First-principles data

PBE run on PPbS3, 2D form, constrained to the SnPS3 lattice finished: electron affinity = 4.0 eV
PBEsol run on O2Ti, 2D form finished: electron affinity = 5.6 eV
RPBE run on PbBr2, sheet finished: electron affinity = 4.2 eV
PBE run on CdI2, 2D form, biaxial strain ε∥ = +1% finished: electron affinity = 4.0 eV
PBEsol run on OSn, 2D form, in-plane uniaxial ε = +2.4%, ⊥ shortest lattice translation, other dimensions kept constant finished: electron affinity = 2.5 eV
HSE06 run on Mg2SSe6Si, 2D form, biaxial strain ε∥ = -0.75% (remark: doubtful: the cells may differ in a second way, such as a distortion that only some of them made, so their differences needn't come from the stated change) finished: electron affinity = 4.7 eV
PBEsol run on InSe, 2D form finished: electron affinity = 4.5 eV
PBEsol run on GeSSb2Te3, 2D form, +0.8% uniaxial strain along the shortest lattice vector (remark: doubtful) finished: electron affinity = 4.3 eV
PBE run on ordered Cd0.5Zn0.5Cl2, 2D form finished: electron affinity = 3.8 eV
PBE run on ordered In0.5Ga0.5S, 2D form (remark: doubtful) finished: electron affinity = 4.4 eV
LAK run on Bi2S3, 2D form finished: electron affinity = 5.2 eV
LDA run on ordered PbS0.5Se0.5, 2D form (remark: doubtful) finished: electron affinity = 3.3 eV